Calculated properties

Rb2Sc2Bi2S (space group I4/mmm) | HSE (remark: doubtful: it includes the strain energy of another functional's geometry) | heat of formation -1.10 eV atom⁻¹
tetragonal HgMn6Te7 (space group I-4m2, #119) | MACE-MPA-0 (machine-learned potential) | heat of formation -0.15 eV atom⁻¹
CH3N3O2S (space group P-1) | LDA (remark: doubtful: it includes the strain energy of another functional's geometry) | heat of formation -0.39 eV atom⁻¹
tetragonal Ca2Cu3AlPb4 (space group P-4m2, #115) | r²SCAN | heat of formation -0.16 eV atom⁻¹